First-principles data

Compound, Case, Method, Remark, Result
baddeleyite (O₂Zr), Ag on the Zr site, r2SCAN, -, "net atomic charge of Ag from Bader analysis, defect charge state +1 1.53 e; net atomic charge of Ag from Bader analysis, defect charge state 0 1.40 e; net atomic charge of Ag from Bader analysis, defect charge state -1 1.24 e; net atomic charge of Ag from Bader analysis, defect charge state -2 1.04 e; net atomic charge of Ag from Bader analysis, defect charge state -3 0.70 e"
"OH-terminated α-quartz SiO₂(0001) (geminal silanols, 9.7 OH/nm²)", "etch step (*O)2Si(OH)2 + H2O(g) + NH3(g) → (*O)Si(OH)3 + *OH + NH3(g) (H2O breaking the Si-O back bond, with NH3 as the proton's relay), 1.44 nm² cell", transition-state theory on RPBE//r2SCAN+rVV10, r2SCAN+rVV10 missed its lab check on barriers; the products lie above the transition state, "log10 of the forward rate constant (s⁻¹) at 25 °C, starting from the adsorbed reactant -21.4; log10 of the forward rate constant (s⁻¹) at 250 °C, starting from the adsorbed reactant -7.4; log10 of the forward rate constant (s⁻¹) at 600 °C, starting from the adsorbed reactant 0.1"
gaseous tetraisopropoxotitanium (Ti(OiPr)4), "C atom (bonded to H, O and 2 C; one of 4 alike), isolated molecule", RPBE ΔSCF on r2SCAN+rVV10 geometries, -, C 1s core-electron binding energy (CEBE) relative to vacuum after calibration to a single measured line 291.61 eV; ΔBE(C 1s) vs. gas-phase CH₄ (reference C bonded to 4 H) 0.77 eV
an adlayer of atomic O on Ir(211), 1.09 nm² cell, RPBE//rev-vdW-DF2, the surface itself rearranges, "integral formation energy per adsorbate at 18.3 nm⁻², referred to gaseous O₂ -0.78 eV"
RuAl(110) (clean surface), "surface Ru atom (bonded to H, 6 Al and 4 Ru; level with the adsorbate-free surface's top heavy atom) beside reacted Si(OEt)4 (split into C6H15O3Si (on Al and Ru) and C2H5O (on Al and Ru)), coverage 1.00 per nm²", RPBE ΔSCF on r2SCAN+rVV10 geometries, "its lab check passed, but had no case like this; other products may be lower", Ru 3d5/2 binding energy shift relative to the substrate peak -0.23 eV
isolated neutral Ti–Ni diatomic system, "lowest electronic state found, relative to the separate atoms", scalar-relativistic MP2, not checked against measurements, potential energy of interaction with the atoms 0.2 Å apart 11333.5 eV; potential energy of interaction with the atoms 0.25 Å apart 6891.4 eV; potential energy of interaction with the atoms 0.3 Å apart 4416.9 eV; potential energy of interaction with the atoms 0.35 Å apart 2986.1 eV; potential energy of interaction with the atoms 0.4 Å apart 2113.6 eV; potential energy of interaction with the atoms 0.45 Å apart 1538.3 eV
melt-quenched amorphous InGaZnO₄ (quench rate 270 K/ps), "Zn atom (bonded to 6 O at 1.96 to 2.44 Å), defect-free, quenched sample 7", HSE06 on r2SCAN geometries, such values missed their lab check; a learned potential made the glass, zinc-67 quadrupolar coupling C_Q -19.7 MHz
non-crystalline In-Ga oxide of metal composition In:Ga = 1:1, "In atom (bonded to 5 O; 2.80 Å from the defect) at interstitial H (charge -1; as H on metal; nearest metals In at 1.8 Å, Ga at 2.7 Å, In at 2.8 Å, Ga at 2.9 Å and Ga at 3.1 Å)", HSE06 on r2SCAN geometries, "such values missed their lab check, which had only other elements; a learned potential made the glass; usually not the lowest form at this charge", ¹¹⁵In quadrupolar coupling constant C_Q 274 MHz
a-TiO₂ slab with 4.1 surface OH per nm², "H2 adsorbed on a full inhibitor layer of aniline (bound by aniline + OH* → C6H6N* + H2O; 2.7 per nm²), 1.46 nm² cell", transition-state theory on optB88-vdW//r2SCAN+rVV10, r2SCAN+rVV10 missed its lab check on layers' densities and losses; one patch of a glass that a learned potential made, k_B T² d ln k_des/dT for molecular desorption at 250 °C 0.10 eV; log10 of the molecular desorption rate constant in s⁻¹ at 150 °C 12.0; log10 of the molecular desorption rate constant in s⁻¹ at 250 °C 12.3; log10 of the molecular desorption rate constant in s⁻¹ at 350 °C 12.4; log10 of the molecular desorption rate constant in s⁻¹ at 450 °C 12.5
isolated neutral He–Sb diatomic system, "lowest electronic state found, spin-unrestricted", scalar-relativistic r2SCAN, -, net number of unpaired electrons at 0.1 Å 1; net number of unpaired electrons at 0.125 Å 1; net number of unpaired electrons at 0.15 Å 1; net number of unpaired electrons at 0.2 Å 1; net number of unpaired electrons at 0.25 Å 1; net number of unpaired electrons at 0.3 Å 1
dissociative ionization of gaseous V(OH)₃ by electron impact to give V(OH)₂ + OH⁺ + 2 e⁻, -, CCSD(T)//ωB97X-D3(BJ), not checked against measurements, thermodynamic threshold (T = 0 K) 16.91 eV
RhCl(PF₃)₂···CH₃ pre-reaction complex for gas-phase abstraction leading to Rh(PF₃)₂ + CH₃Cl, doublet, PW6B95-D3(BJ)//ωB97X-D3(BJ), not checked against measurements, H − H(separated reactants) at 298 K -108.4 kJ mol⁻¹
gas-phase oxidative addition Ru(CH3)Cp(CO) + SiH4 → RuH(SiH3)(CH3)Cp(CO), -, PW6B95-D3(BJ)//ωB97X-D3(BJ), the same calculation in ωB97M-V missed its lab check on transition metals' reaction enthalpies; the bond is only partly broken in the product, 298 K reaction enthalpy -141.5 kJ mol⁻¹
gaseous tetramethyltin (SnMe4), "C atom (bonded to 3 H and Sn; one of 4 alike), isolated molecule", r2SCAN+rVV10, -, interatomic distance between bonded C and H atoms 1.09 Å; interatomic distance between bonded C and Sn atoms 2.15 Å
N2 on S's site in free-standing monolayer 2H-MoS2, -, rev-vdW-DF2, the same atoms are lower as another defect; such values missed their lab check, ε(0/1+) − E_v 0.16 eV; E_c − ε(0/1+) 1.56 eV; ε(+1/0) vs. vacuum -6.00 eV; ε(1-/0) − E_v 1.64 eV; E_c − ε(1-/0) 0.09 eV; ε(0/-1) vs. vacuum -4.52 eV
amorphous In-Ga-Zn oxide (In:Ga:Zn = 5:1:6), "O atom (bonded to 4 Zn at 1.91 to 2.11 Å), defect-free, quenched sample 4", r2SCAN, such values missed their lab check; a learned potential made the glass, ¹⁷O C_Q -1.99 MHz; η (EFG) 0.52
"2,2,6,6-tetramethyl-3,5-heptanedione (enol) adsorbed on bare Cu(111)", "coverage 0.67 per nm², intact", rev-vdW-DF2, the same calculation in r2SCAN+rVV10 missed its lab check, E_ad (negative values indicate attraction to the surface) -0.74 eV
cleavage of the SnH₂I–H bond in gas-phase SnH₃I, -, ωB97M-V//ωB97X-D3(BJ), not checked against measurements, bond dissociation energy (BDE) at 0 K 3.09 eV
amorphous In-Ga oxide (In:Ga = 3:1), "Ga atom (bonded to 5 O; to 4 O without the defect; 1.94 Å from the defect) at an O vacancy (charge +2; the missing O was bonded to 3 In and 1 Ga; nearest metals Ga at 1.9 Å, In at 2.3 Å, In at 2.5 Å, In at 2.5 Å and In at 3.4 Å)", r2SCAN, "not checked against measurements; a learned potential made the glass; includes a lasting rearrangement of the glass; without the cell's charged background, about 0.2 eV higher per unit of positive charge; with the core hole its sign may differ", initial-state Ga 1s core-level binding energy shift relative to the Ga average in the defect-free film 0.20 eV; defect-induced initial-state shift in the Ga 1s binding energy of the same atom -0.19 eV
amorphous phase of AlN, "reaction Al-N + HCl → Al-Cl + H-N of one molecule with one Al-N bond, at one 1.86 Å bond picked for a low transition state and for a low product, with the attacked Al bonded to 4 N, and the leaving N to 4 Al at angles of 86°, 107° and 162° to the bond, before the molecule comes", r2SCAN+rVV10, a learned potential made the glass, Bader charge on the attacked Al atom 2.39 e; partial charge (Bader) on the leaving N -2.41 e
an adatom of Ag on free-standing monolayer 2H-WS2, -, HSE06, "such sites, shapes and spins missed their lab check", "total spin magnetisation (q = +1) 0.0 μB; separation between the Ag atom and its closest neighbour, S, for q = +1 2.68 Å; Ag atom height h relative to the outer atomic plane of the sheet at charge +1 1.97 Å; Ag Bader charge, charge state +1 0.63 e; total spin magnetisation (q = 0) 1 μB; separation between the Ag atom and its closest neighbour, S, for q = 0 2.92 Å"
clean TiN(100) versus amorphous SiO₂ with a surface OH density of 4.1 per nm², "initial uptake of tricarbonyl(trimethylenemethane)ruthenium after the inhibitor aniline (100 Pa; a full layer wherever it stays), precursor at 10 Pa", transition-state theory on optB88-vdW//r2SCAN+rVV10 (no better than guessing on published processes), "r2SCAN+rVV10 missed its lab check on sticking probabilities; first steps on ideal surfaces, not a film's selectivity; one patch of a glass that a learned potential made; the reference surface relaxed to a lower form; the slab has a lower form; this approach missed its lab check on selectivity; uptake on TiN(100) is rough", "decades of uptake selectivity, TiN(100) over SiO₂, at 150 °C -51.7"
"layered hexagonal (held flat) AlN with B on 8.33% of the cation sites, with the dopants filling adjacent basal planes in turn", "stress-free, Al44B4N48 cell", PBEsol, not checked against measurements, cell parameter a 3.245 Å; unit-cell dimension along the c axis 4.217 Å
surface reaction SiH₂I_ads → SiHI_ads + H_ads on C54-type TiSi₂(131) terminated by both Si and Ti atoms (axis convention a < b < c), -, r2SCAN+rVV10//rev-vdW-DF2, "the same calculation in rev-vdW-DF2 missed its lab check; the barrier may be too low, as DFT didn't follow the whole path", E_a from the adsorbed reactant 0.46 eV
a-InGaZnO (In:Ga:Zn = 4:1:1), "H atom (neighbours In at 1.95 Å (which has 5 O), In at 2.00 Å (5 O), In at 2.29 Å (4 O); nearest O at 2.83 and 2.87 Å) at an O vacancy holding two H (charge 0; as two H on metals; the missing O was bonded to 3 In and 1 Zn; nearest metals In at 2.1 Å, In at 2.1 Å, In at 2.1 Å, In at 3.3 Å and In at 3.8 Å)", HSE06 on r2SCAN geometries, "such values missed their lab check, which had only other elements; a learned potential made the glass; includes a lasting rearrangement of the glass", ²H quadrupole coupling C_Q (eQV_zz/h) 0.042 MHz; η (EFG) 0.66
a-Al₂O₃ slab with 7.2 surface OH per nm², "reaction [C5H7O2]* + Ru(EtCp)2 → EtCp* + [C5H7O2]Ru(EtCp)* (Ru(EtCp)2 = bis(ethylcyclopentadienyl)ruthenium) at a full inhibitor layer of acetylacetone (enol) (bound by Hacac + OH* → C5H7O2* + H2O; 3.6 per nm²), 1.11 nm² cell, gas at 10 Pa", transition-state theory on ωB97M-V//r2SCAN+rVV10, "not checked against measurements; a surface atom is drawn up, over an unknown barrier; from a constrained structure, not a true saddle; one patch of a glass that a learned potential made; the slab has a lower form; with estimated vibrations", log10 of the reactive uptake coefficient at 250 °C -42.1
"(Ga, Ta) co-doped rutile TiO₂ with 1 Ga and 1 Ta on Ti sites in 16 formula units", "lowest arrangement found, stress-free, space group Fmmm, the ideal rutile cell's axes a ≤ b", PBEsol, the same calculation in r2SCAN+rVV10 missed its lab check; its symmetry isn't settled; undoped rutile TiO2 comes out much too soft, soft-mode frequency along the a axis -10 cm⁻¹; ω_soft (E ∥ b) -10 cm⁻¹; polar soft-mode frequency ω_SM along c 25 cm⁻¹; fraction of the a-axis ionic permittivity due to the soft mode 0.91; soft-mode share of the b-axis lattice permittivity 0.91; proportion of the ionic dielectric response along c arising from the soft phonon 0.86
a 4-atom Mo cluster on monolayer WSe2, -, r2SCAN+rVV10, "this method missed its lab check; reactions weren't searched for, so a lower one may exist", ΔE (surface-bond-breaking vs lowest-energy intact configuration) -3.56 eV
O vacancy with added N near the amorphous Al₂O₃/amorphous InGaZnO₄ interface, 1.5 Å into the amorphous InGaZnO4 from interface 1, TASK, one site in one model; the glass itself may hold the carrier; the passivant doesn't stay bonded at the defect; the defect moves or rebonds away from this site; its depth differs with its charge; the same calculation in HSE06 missed its lab check, +4/+2 CTL referenced to the VBM of amorphous InGaZnO₄ 0.80 eV
an extra Ba atom in hydrogenated amorphous silicon nitride (SiN:H) with 20% H, "charge 0, mean over cells' lowest sites", r2SCAN, not checked against measurements; the glass is a bond-switching model, solution energy relative to bulk Ba -2.33 eV; solution energy relative to a free barium atom -4.34 eV
clean (100)-oriented TiN surface, "reaction MoOCl4 → MoOCl3* + Cl* at a full inhibitor layer of butanal (bound by butanal → C4H7O* + ½ H2; 5.6 per nm²), less one molecule per cell,, 1.78 nm² cell, gas at 10 Pa", transition-state theory on rev-vdW-DF2//r2SCAN+rVV10, "not checked against measurements; from a constrained structure, not a true saddle; with estimated vibrations", log10 of the reactive uptake coefficient at 400 °C -1.4
amorphous Si₃N₄ with surface densities of 4.3 NH₂ and 4.3 NH per nm², "reaction N-H* + GeCl4 → N-GeCl3* + HCl, 1.16 nm² cell", rev-vdW-DF2//r2SCAN+rVV10, not checked against measurements; its edge-sharing tetrahedra may be unusually reactive; one patch of a glass that a learned potential made; the slab has a lower form, reaction energy from the separated reactants to the separated products -0.03 eV